When COTe [R3m] is calculated with PET-OMat-S+D3(BJ) (machine-learned potential) (remark: without LO-TO splitting), the highest zone-center phonon frequency is 1952 cm-1.

When ordered K₀.₅Rb₂.₅AgBr₂ [C2/m, no. 12] is calculated with r2SCAN, the formation energy is -1.31 eV/atom.

When Al$_3$P$_2$As [P3m1] (at a pressure of 4 GPa) is calculated with PBEsol, the volume is 20.3 Å³/atom.

When FeCo$_9$Pt$_2$ [P3m1] ((11$\bar{2}$0) plane strained biaxially by +2%) is calculated with r2SCAN, the net magnetic moment is 1.66 μB/atom.

We ran PBEsol on Sn$_3$Si$_2$GeN$_8$ [Cm] (at a pressure of 2.5 GPa) and found that its lowest optical phonon at the zone centre (negative if imaginary) is 100.2 cm⁻¹.

We ran PET-MAD-S 1.6 (machine-learned potential) on InGa$_3$As$_3$Sb [P3m1] (keeping the InGa$_3$P$_3$Sb lattice) and found that its shear modulus (Hill average) is 33.14 GPa, its Young's modulus (Hill average) is 87.82 GPa, its elastic constant C11 is 129.4 GPa, its elastic constant C12 is 64.90 GPa, its elastic constant C13 is 49.71 GPa and its elastic constant C33 is 167.4 GPa.

We ran r2SCAN+D3(BJ) on C$_8$H$_5$ClN$_4$ [P$\bar{1}$] and found that its hole mass (harmonic mean over directions) is 2.071 m_e.

When Pd$_3$Al$_2$Sn$_3$ [R$\bar{3}$m] is calculated with SOGGA11, the formation energy is -0.34 eV/atom.